DFT results

Compound  System  Method  Remark  Log10 of the uptake rate on WC(0001) over that on SiO2 (150 °C)
bare WC(0001), ending in W versus amorphous SiO2 with 4.1 OH per nm²  initial uptake of tricarbonyl(trimethylenemethane)ruthenium with no inhibitor, precursor at 10 Pa  transition-state theory on r2SCAN+rVV10 (no better than guessing on published processes)  this method missed its lab check on sticking probabilities; first steps on ideal surfaces, not a film's selectivity; one patch of a glass that a learned potential made; the reference surface relaxed to a lower form; the slab has a lower form; this approach missed its lab check on selectivity; uptake on WC(0001) may be too high  7.6